First-principles data

According to MS-PBEl, LuScTi₄Co₆ [#139] has a density of states within about 0.4 eV of the Fermi level of 0.458 states/eV per atom, a spin polarisation near the Fermi level of 56.65 % and a largest spin moment on one atom of 1.248 μB.
According to DFT (PBEsol), VRh₂Sn [#139] has a density of states within about 0.4 eV of the Fermi level of 0.786 states/eV per atom, a spin polarisation near the Fermi level of 54.38 % and a largest spin moment on one atom of 1.071 μB.
According to DFT (LDA), VTaGe₄ [#2] has a density of states within about 0.4 eV of the Fermi level of 0.396 states/eV per atom.
At the DFT (PBEsol) level, PtAu2Al [I4/mcm] shows a density of states within about 0.4 eV of the Fermi level of 0.398 states/eV per atom.
According to DFT (r2SCAN), Ca₂MgAg [#65] has a density of states within about 0.4 eV of the Fermi level of 0.727 states/eV per atom and a highest zone-centre vibration of the computed cell of 197.2 cm⁻¹.
At the DFT (PBEsol) level, Ni₆InSb [#187] shows a density of states within about 0.4 eV of the Fermi level of 0.889 states/eV per atom, a shear modulus (Hill average) of 72.48 GPa, a Young's modulus (Hill average) of 192.6 GPa, a highest zone-centre vibration of the computed cell of 272.1 cm⁻¹, an energy of mixing from Ni3In and Ni3Sb in the P63/mmc structure of -24.04 meV/atom and a Poisson's ratio (Hill average) of 0.329.
At the DFT (LDA) level, NbVW [P-3m1] shows a density of states within about 0.4 eV of the Fermi level of 1.116 states/eV per atom.
At the DFT (PBEsol) level, CoGe2 [Fm-3m] shows a density of states within about 0.4 eV of the Fermi level of 0.517 states/eV per atom and a highest zone-centre vibration of the computed cell of 247.2 cm⁻¹.
According to DFT (r2SCAN), Ca4Pt2FeNiN2 [I4/mmm] has a density of states within about 0.4 eV of the Fermi level of 0.283 states/eV per atom, a spin polarisation near the Fermi level of 37.58 %, a highest zone-centre vibration of the computed cell of 829.4 cm⁻¹, a largest spin moment on one atom of 2.224 μB and an energy of mixing from Ca2PtNiN and Ca2PtFeN in the P4/mmm structure of -35.07 meV/atom.
According to DFT (r2SCAN), Ba₂HfZrAu₄Ga₄ [#44] has a density of states within about 0.4 eV of the Fermi level of 0.386 states/eV per atom, a highest zone-centre vibration of the computed cell of 214.4 cm⁻¹ and an energy of mixing from BaHfAu2Ga2 and BaZrAu2Ga2 in the P-6m2 structure of 0.015 meV/atom.
At the r2SCAN+D3(BJ) level, ordered NbSe₁.₇₅S₀.₂₅ [#156] shows a density of states within about 0.4 eV of the Fermi level of 0.535 states/eV per atom, a highest zone-centre vibration of the computed cell of 341.3 cm⁻¹ and an energy of mixing from NbSe2 and NbS2 in the P-3m1 structure of 0.512 meV/atom.
At the r2SCAN+rVV10 level, Ti₄Cr₄C₃N [#107] shows a density of states within about 0.4 eV of the Fermi level of 0.382 states/eV per atom and an energy of mixing from TiCrN and TiCrC in the P4/nmm structure of -6.015 meV/atom.
At the vdW-DF-cx level, ZrSc₃Fe₂Pd₂ [#107] shows a density of states within about 0.4 eV of the Fermi level of 0.591 states/eV per atom.
According to r2SCAN+D3(BJ), Zr2Pt2Se7Te [P3m1] has a density of states within about 0.4 eV of the Fermi level of 0.180 states/eV per atom.
According to optB86b-vdW, Nb₄CN₃ [#42] has a density of states within about 0.4 eV of the Fermi level of 0.378 states/eV per atom.
At the optB86b-vdW level, VS [Pnma] shows a density of states within about 0.4 eV of the Fermi level of 0.887 states/eV per atom.